Simulation summary

formula, space group, case, theory, remark, result
CuBSeS, Cc, Se vacancy, r²SCAN with HSE06 band edges, -, number of unpaired electrons (q = +2) 0.00; number of unpaired electrons (q = 0) 0.00; number of unpaired electrons (q = -1) 1; number of unpaired electrons (q = -2) 0.00
TlBiS2, R-3m, "S antisite on the Bi site, at the chemical potential limit most favorable to the defect", r²SCAN+rVV10 with HSE06 band edges, -, formation energy E_f of the defect with charge +1 for a Fermi level at the top of the valence band 1.21 eV; formation energy E_f of the defect with charge 0 for a Fermi level at the top of the valence band 1.36 eV; formation energy E_f of the defect with charge -1 for a Fermi level at the top of the valence band 1.57 eV
Na2Ge3P3, C2/m, "Na vacancy, Wyckoff 4i, x = 0.17, y = 0, z = 0.36, growth conditions giving the defect its lowest formation energy", r²SCAN with HSE06 band edges, further charges may be stable, defect formation energy at mid-gap 0.41 eV
Rb2WO4, C2/m, "Sr replacing Rb, 4i site at (0.34, 0, 0.26)", hybrid DFT (HSE06), -, (0/+1) level relative to the valence band maximum 5.34 eV; (0/+1) level's depth below the conduction band minimum 0.83 eV; (−1/0) level relative to the valence band maximum 6.03 eV; (−1/0) level's depth below the conduction band minimum 0.15 eV
Gd2Si2O7(001) surface, P21/c, terminated by O over O and GdO2, DFT (r2SCAN), -, magnetization integrated within the sphere around each topmost Gd atom 6.84 Bohr magnetons
CCTO (CaCu3Ti4O12), -, "neutral O vacancy, O-rich chemical potentials", DFT (r2SCAN), -, defect formation energy without geometry optimisation 4.96 eV
melilite-type Sr2CuSi2O7, -, "neutral O vacancy, 8f (0.08, 0.19, 0.82), under oxygen-rich growth conditions", DFT (r2SCAN), -, formation energy 4.7 eV
Mg3MnO2(BO3)2, C2/m, "(11-1) surface, ending in O over O and O", r²SCAN+U, -, E − E_VBM of occupied surface states 0.57 eV; energy of the lowest unoccupied surface state below the CBM 0.25 eV; direction-averaged surface stress (tensile positive) 0.8 N/m
CdTe, -, pair made of Ga replacing Cd and Ga replacing Cd, DFT (r2SCAN), -, (0/+2) level relative to the valence band maximum 1.06 eV
Sr3NF3(100) surface, Pm-3m, "terminated by SrF2 over Sr2NF, from the bulk band edges", hybrid DFT (HSE06), -, E_vac − E_CBM 0.2 eV
V8N(110) surface, P42/mnm, terminated by a half layer of V over 2 V, DFT (r2SCAN), -, work function φ 3.7 eV
Zn3BeSe4, I-42m, "Al replacing Zn, Wyckoff position 4d (0, 0.5, 0.25)", hybrid DFT (HSE06), -, (0/+1) level relative to the valence band maximum 2.95 eV; (0/+1) level's depth below the conduction band minimum 0.03 eV
Na4P4O8N4H4·2H2O(100) surface, C2/c, "terminated by a half layer of Na2H2 over O, from the bulk band edges", hybrid DFT (HSE06), -, E_vac − E_VBM 6.7 eV
SrZr(PO4)2, P-1, Al replacing Zr, r²SCAN with HSE06 band edges, further charges may be stable, (−1/0) level relative to the valence band maximum 1.87 eV; (−1/0) level's depth below the conduction band minimum 4.23 eV
UPdGa(0001) surface, P-62m, "terminated by Pd2Ga3 over U3Pd and, on the other side, terminated by U3Pd over Pd2Ga3", DFT (r2SCAN), -, average surface energy of the two slab faces 1.58 J m-2; half the trace of the mean surface stress tensor (tensile positive) 1.6 N/m
Ba3PtS2(103) surface, Immm, terminated by Ba3PtS2 over Ba3PtS2, r²SCAN+rVV10, -, specific surface energy 0.5 J m-2
Sb2(SO4)3, P21/c, "Cl on O's site, site 4e at 0.09 0.55 0.24", r²SCAN with HSE06 band edges, -, (−1/+1) level relative to the valence band maximum 2.65 eV; (−1/+1) level's depth below the conduction band minimum 2.93 eV
K2NaTlO3(100) surface, P21/c, terminated by K over Na, DFT (r2SCAN), -, outward relaxation of surface K atoms relative to the slab center -0.12 Å
Dy2O3, Ia-3, "Y replacing Dy, Wyckoff 8a (0, 0, 0), at the chemical potential limit that most favors the defect", r²SCAN with HSE06 band edges, -, formation energy E_f of the defect with charge 0 for a Fermi level at the top of the valence band -0.06 eV; formation energy E_f of the defect with charge -2 for a Fermi level at the top of the valence band 11.19 eV
Mn2CoAl2B2, Cmmm, "(001) surface, ending in Mn2Co over Al2B2", DFT (r2SCAN), -, work function φ 4.0 eV
4H-SiC, -, "Ti interstitial, at the chemical potential limit most favorable to the defect", r²SCAN with HSE06 band edges, -, formation energy E_f of the defect with charge -2 for a Fermi level at the top of the valence band 15.93 eV
L-Mg2NF, -, S replacing N, hybrid DFT (HSE06), -, (0/+1) level relative to the valence band maximum 3.56 eV; (0/+1) level's depth below the conduction band minimum 0.04 eV
Sr2Pt3AuGa4(112) surface, P-4m2, terminated by PtGa over Sr2PtAuGa2, DFT (r2SCAN), -, direction-averaged surface stress (tensile positive) 0.6 N/m
Sr3V2O8(0001) surface, R-3m, terminated by Sr over 3 O, DFT (r2SCAN), -, specific surface energy 0.7 J m-2